DFT results

- single Cr adatom on bare CoSi2(111), ending in a Si-Co-Si trilayer: RPBE (remark: the same calculation in r2SCAN+rVV10 missed its lab check on metal adatoms; functionals disagree on its spin) adsorption energy from the free atom (negative if bound) -3.612 eV
- one adsorbed Ga atom on an Pd(111) substrate: r2SCAN+rVV10 (remark: this method missed its lab check on metal adatoms; the slab's magnetism may be an artefact) adsorption energy from the free atom (negative if bound) -4.371 eV
- Au monomer on monolayer WS2: r2SCAN+rVV10 (remark: this method missed its lab check on metal adatoms) adsorption energy from the free atom (negative if bound) -0.964 eV
- a single Au adatom on Nb(110): r2SCAN+rVV10 (remark: this method missed its lab check on metal adatoms) adsorption energy from the free atom (negative if bound) -4.452 eV
- single adatom of W on Cu(111) with one quarter of its top-layer sites taken by Co: PBEsol (remark: the same calculation in r2SCAN+rVV10 missed its lab check on metal adatoms; the adatom is metastable, as it's lower once it enters or rearranges the surface; the added element's arrangement is assumed) adsorption energy from the free atom (negative if bound) -5.401 eV
- one adsorbed Zr atom on an Ir(111) substrate: PBEsol (remark: the same calculation in r2SCAN+rVV10 missed its lab check on metal adatoms) adsorption energy from the free atom (negative if bound) -8.331 eV
- one adsorbed Nb atom on an Pt(111) substrate: PBEsol (remark: the same calculation in r2SCAN+rVV10 missed its lab check on metal adatoms) adsorption energy from the free atom (negative if bound) -7.635 eV
- a single Cu adatom on Rh(111) with a quarter monolayer of O: RPBE (remark: the same calculation in r2SCAN+rVV10 missed its lab check on metal adatoms; the added element's arrangement is assumed) adsorption energy from the free atom (negative if bound) -2.394 eV
- a single Mn adatom on Mo(110) under 1.5% of biaxial compression: r2SCAN+rVV10 (remark: this method missed its lab check on metal adatoms) adsorption energy from the free atom (negative if bound) -3.324 eV
- single adatom of Co on Al(111) with one quarter of its top-layer sites taken by Pd: PBEsol (remark: the same calculation in r2SCAN+rVV10 missed its lab check on metal adatoms; the adatom is metastable, as it's lower once it enters or rearranges the surface; functionals disagree on its spin; the added element's arrangement is assumed) adsorption energy from the free atom (negative if bound) -4.234 eV
- isolated Ir adatom on a 1T-ZrS2 monolayer: rev-vdW-DF2 (remark: the same calculation in r2SCAN+rVV10 missed its lab check on metal adatoms) adsorption energy from the free atom (negative if bound) -5.648 eV
- one adsorbed Ag atom on an Mg(0001) substrate: RPBE (remark: the same calculation in r2SCAN+rVV10 missed its lab check on metal adatoms) adsorption energy from the free atom (negative if bound) -1.820 eV
- individual Fe atom on an uncovered AlN(10-10) substrate: r2SCAN+rVV10 (remark: this method missed its lab check on metal adatoms) adsorption energy from the free atom (negative if bound) -2.726 eV
- a single Al adatom on monolayer WSe2: r2SCAN+rVV10 (remark: this method missed its lab check on metal adatoms; the program warned about an electronic state) adsorption energy from the free atom (negative if bound) -1.003 eV
- isolated Pt adatom on F-passivated Si(111) with one F per top-layer Si atom: rev-vdW-DF2 (remark: the same calculation in r2SCAN+rVV10 missed its lab check on metal adatoms; the adatom is metastable, as it's lower once it enters or rearranges the surface; it lies within the top layers, so is no ordinary adatom; an idealized termination) adsorption energy from the free atom (negative if bound) -4.677 eV
- a single Pb adatom on Hf(0001): RPBE (remark: the same calculation in r2SCAN+rVV10 missed its lab check on metal adatoms; the slab's magnetism may be an artefact) adsorption energy from the free atom (negative if bound) -3.356 eV